DFT results

tetragonal Pt<sub>7</sub>V [I4/mmm]
functional: PBEsol+SOC
calculated E<sub>gap</sub>: 0.00 eV